DFT results

CrFe2Rh (space group I4/mmm) / PBEsol (remark: doubtful) / lowest q = 0 optical phonon frequency ν_opt (minus sign if imaginary) 176.3 1/cm
Fe3SnAl2 (space group P4/mmm) / HSE03 (remark: doubtful) / lowest q = 0 optical phonon frequency ν_opt (minus sign if imaginary) 43.16 1/cm
Sn5C4Ge (space group Cm) / PET-OMAD-S (machine-learned potential) / lowest q = 0 optical phonon frequency ν_opt (minus sign if imaginary) 68.72 1/cm
BaZnAsF (space group P4/nmm) / PBEsol / lowest q = 0 optical phonon frequency ν_opt (minus sign if imaginary) 38.32 1/cm / lattice thermal conductivity (κxx + κyy + κzz)/3 at room temperature 4.249 W m⁻¹ K⁻¹ / lattice thermal conductivity perpendicular to the c axis at room temperature 4.596 W m⁻¹ K⁻¹ / κl,avg (300 K, no isotope scattering) 4.274 W m⁻¹ K⁻¹
ZrWS2Te2 (space group P3m1) / r2SCAN+rVV10 / lowest q = 0 optical phonon frequency ν_opt (minus sign if imaginary) 21.66 1/cm
Ag2MgGeS2Se2 (space group Fmm2) / PBEsol / lowest q = 0 optical phonon frequency ν_opt (minus sign if imaginary) 37.32 1/cm
V2GaC (space group P6_3/mmc), uniaxial strain ε = +2.4% along [11-20] / PET-OMat-S (machine-learned potential) / lowest q = 0 optical phonon frequency ν_opt (minus sign if imaginary) 100.5 1/cm
Ta2W2Ti (space group C2/m) / r2SCAN / lowest q = 0 optical phonon frequency ν_opt (minus sign if imaginary) 98.13 1/cm
Ge3Si5 (space group R3m), uniaxial strain ε = +1.6% along [0001] / Tersoff (force field) / lowest q = 0 optical phonon frequency ν_opt (minus sign if imaginary) 80.23 1/cm
CdZn4Se2Te3 (space group R3m), uniaxial strain ε = +1% along [1-100] / PBEsol / lowest q = 0 optical phonon frequency ν_opt (minus sign if imaginary) 25.00 1/cm
BaPdZn2Si (space group I4mm), [110]–[001] shear strain: +4.5% / HSE06 / lowest q = 0 optical phonon frequency ν_opt (minus sign if imaginary) 83.15 1/cm
MoMnFeAl (space group P4mm), biaxially strained by +1.2% in the (100) plane / HSE06 / lowest q = 0 optical phonon frequency ν_opt (minus sign if imaginary) 170.9 1/cm
In3AsSb2 (space group P3m1) / PBEsol / lowest q = 0 optical phonon frequency ν_opt (minus sign if imaginary) 29.82 1/cm
In4Al2AsSb5 (space group P3m1), +2% biaxial strain in the (0001) plane, other dimensions held / PBEsol / lowest q = 0 optical phonon frequency ν_opt (minus sign if imaginary) 24.51 1/cm
RaBaSe2 (space group R-3m) / HSE06 / lowest q = 0 optical phonon frequency ν_opt (minus sign if imaginary) 61.04 1/cm
CsSbCl6 (space group R-3), -1.2% biaxial strain in the (0001) plane / r2SCAN / lowest q = 0 optical phonon frequency ν_opt (minus sign if imaginary) 44.36 1/cm / direction-averaged optical dielectric constant 2.932 / zero-frequency electronic refractive index (directional average) 1.712 / refractive index difference ne − no 0.019
MgZn3O4 (space group R3m) / r2SCAN / lowest q = 0 optical phonon frequency ν_opt (minus sign if imaginary) 67.95 1/cm / lattice thermal conductivity (κxx + κyy + κzz)/3 at room temperature 33.46 W m⁻¹ K⁻¹ / lattice thermal conductivity perpendicular to the c axis at room temperature 37.94 W m⁻¹ K⁻¹ / κl,avg (300 K, no isotope scattering) 36.46 W m⁻¹ K⁻¹
L10 AuCu (space group P4/mmm) / r2SCAN / lowest q = 0 optical phonon frequency ν_opt (minus sign if imaginary) 142.9 1/cm
AgCu (space group P4/mmm) / r2SCAN / lowest q = 0 optical phonon frequency ν_opt (minus sign if imaginary) 143.4 1/cm
rhombohedral NiF3 (space group R-3c) / r2SCAN / lowest q = 0 optical phonon frequency ν_opt (minus sign if imaginary) -423.6 1/cm
PbCdSe2 (space group P-4m2) / vdW-DF-C09 / lowest q = 0 optical phonon frequency ν_opt (minus sign if imaginary) -33.56 1/cm
CdZn3Se3Te (space group P3m1) / PBEsol / lowest q = 0 optical phonon frequency ν_opt (minus sign if imaginary) 26.76 1/cm
Sn2GeS3Se3 (space group P3m1) / r2SCAN+D3(BJ) / lowest q = 0 optical phonon frequency ν_opt (minus sign if imaginary) 19.51 1/cm
SiO2 (space group Ibam), pressurized to 6 GPa / LDA / lowest q = 0 optical phonon frequency ν_opt (minus sign if imaginary) 208.9 1/cm